DFT results

Compound	Symmetry	Functional	Result
monoclinic VRbBrCl$_4$	C2/m	r²SCAN+U+rVV10	electron density-of-states effective mass 11 m0; effective density of states at the conduction band edge at room temperature 8.9e+20 per cm³; spacing of the two lowest conduction bands in the spin channel of the CBM 0.01 eV; opposite-spin CB edge relative to the overall CB minimum 0.77 eV; hole effective mass 14 m0; effective hole mass for density of states calculations 7.7 m0
orthorhombic CH$_6$ClN$_2$NaO$_2$	Pmn2$_1$	r²SCAN+rVV10	electron density-of-states effective mass 0.58 m0; effective density of states at the conduction band edge at room temperature 1.1e+19 per cm³; energy separation to the next conduction band 0.30 eV; hole effective mass 5.2 m0; effective hole mass for density of states calculations 9.1 m0; effective density of states at the valence band edge at room temperature 6.9e+20 per cm³